Simulation summary

Mn₄Fe [I4/m, No. 87], pressurized to 6 GPa by DFT-r2SCAN (remark: doubtful: it relaxed to a cell whose proportions differ from the given one's by over 8%) -> magnetic moment 1.39 μB per atom
In₄NAs₃ [P3m1, No. 156], pressurized to 4.5 GPa by TM -> volume 23.2 Å³ per atom
MgCdZn₂O₄ [Amm2, No. 38] by DFT-HSE06 -> calculated smallest direct gap 2.288 eV
Mg₂GeO₄ [Imma, No. 74] by HLE16 (remark: doubtful) -> hole mass (harmonic mean over directions) 4.018 m_e
SrIn₂P₂ [P6₃/mmc, No. 194] by GW (G0W0@r2SCAN) -> calculated band gap 1.03 eV
Li₂NaTa₃O₉ [P3̄m1, No. 164] by DFT-r2SCAN -> electron effective mass 0.46 electron masses
Cs₂AuPbF₆ [Fm3̄m, No. 225] by DFT-PBEsol -> volume 19.8 Å³ per atom
BiSbTe₅ [Cm, No. 8], -2% strain applied along the [010] axis by evGW0@r2SCAN -> calculated smallest direct gap 1.002 eV
Mg₂AsSbO₆ [R3̄, No. 148] by DFT-PBEsol -> elastic Debye temperature 575.1 K
K2Li2SeTe [P4mm], +2.4% uniaxial strain along [110], other dimensions held by DFT (LDA) -> lowest optical phonon at the zone centre (negative if imaginary) 80.32 cm⁻¹, mean electronic relative permittivity 4.448, long-wavelength refractive index (mean over directions) 2.109
GaY₂ScN₄ [Cm, No. 8] by DFT-r2SCAN -> lowest optical phonon at the zone centre (negative if imaginary) 22.13 cm⁻¹, mean electronic relative permittivity 8.235, long-wavelength refractive index (mean over directions) 2.870
ordered MoS₁.₅Te₀.₅ [P3m1, No. 156] by rVV10 -> lowest optical phonon at the zone centre (negative if imaginary) 26.91 cm⁻¹
Pb₂TiSe₂S₂ [Fmm2, No. 42] by DFT-PBEsol -> bulk modulus 32 GPa
TiWCu [P4/nmm, No. 129], +1.2% (110) biaxial strain by DFT-PBEsol -> volume 14.5 Å³ per atom
HgCd₅Se₂Te₄ [P3m1, No. 156] by DFT-r2SCAN (remark: without LO-TO splitting) -> highest zone-center phonon 185 cm⁻¹
Rh₄Cu [I4/m, No. 87] by DFT-r2SCAN -> density of states within about 0.4 eV of the Fermi level 1.221 states/eV per atom, highest zone-centre vibration of the computed cell 223.8 cm⁻¹
LuLaC₂ [R3̄m, No. 166] by vdW-DF-C09 -> density of states within about 0.2 eV of the Fermi level 1.217 states/eV per atom
ordered Hf₀.₅Ti₀.₅Mo [Fm3̄m, No. 225] by DFT (LDA) -> volume 16.0 Å³ per atom
2H-AlP, +2% (0001) biaxial strain by DFT-r2SCAN -> volume 21.1 Å³ per atom
K4Pb2Bi3Sb [Cm] by DFT-r2SCAN -> mean distance from Sb to its 2 nearest neighbours 2.942 Å, mean distance from Bi to its 2 nearest neighbours 3.014 Å
A15 Nb₃Au by OFR2 -> density of states within about 0.2 eV of the Fermi level 1.421 states/eV per atom
HfTaNbC₃ [Imm2, No. 44], -1% strain applied along the [100] axis by DFT-HSE06 -> calculated band gap 0.00 eV
ScBr₂I [C2/m, No. 12] by HISS -> calculated smallest direct gap 0.919 eV
InGa₂Sb₃ [P6₃mc, No. 186] by DFT-PBEsol -> lowest optical phonon at the zone centre (negative if imaginary) 24.66 cm⁻¹, mean lattice thermal conductivity at 300 K 9.759 W/(m K), lattice thermal conductivity across the c axis at 300 K 10.70 W/(m K), mean lattice thermal conductivity at 300 K with a single isotope of each element 9.870 W/(m K)